Computed values

When a slab model of the monoclinic ZrO2 (010) surface (P21/c, free-standing, 6 cation layers) (adsorbate: O as peroxide, atoms added per face per cell: 1, cell area: 27 Å²) is calculated with r2SCAN+rVV10 (remark: not checked against measurements; the k-mesh can miss a band edge), the mean ionization potential (IP) of the top and bottom surfaces is 7.92 eV, the electron affinity E_vac − EC (avg. of both sides) is 4.12 eV and the calculated bandgap energy (counting any surface states) is 3.8 eV.
When a free-standing (110) slab of tetragonal (P42/nmc) Hf0.5Zr0.5O2 with 6 cation layers (indexed with a = 3.6 Å, b = 3.6 Å, c = 5.2 Å, alternating Hf/Zr planes, -1.5% in-plane biaxial strain, unpassivated) is calculated with r2SCAN+rVV10 (remark: the same calculation in HSE06 missed its lab check; it may have no barrier to the lower form; only metastable; the k-mesh can miss a band edge), the ionisation energy from the bulk band edge (mean of both faces) is 8.23 eV.
When a slab model of the monoclinic HfO2 (011) surface (P21/c, free-standing, 8 cation layers) (adsorbate: O as peroxide, atoms added per face per cell: 1, cell area: 37 Å²) is calculated with HSE06 on r2SCAN+rVV10 geometries (remark: not checked against measurements; the k-mesh can miss a band edge), the mean ionization potential (IP) of the top and bottom surfaces is 8.02 eV, the electron affinity E_vac − EC (avg. of both sides) is 2.63 eV and the calculated bandgap energy (counting any surface states) is 5.4 eV.
We ran r2SCAN+rVV10 on an unsupported MgO(210) film (NaCl structure, Fm-3m, 16 cation layers) ((2×1) surface cell of 39 Å², 2 HF adsorbed per side) (remark: not checked against measurements; sensitive to the arrangement of H; the k-mesh can miss a band edge) and found that its mean ionization potential (IP) of the top and bottom surfaces is 6.41 eV, its electron affinity E_vac − EC (avg. of both sides) is 1.45 eV and its calculated bandgap energy (counting any surface states) is 5.0 eV.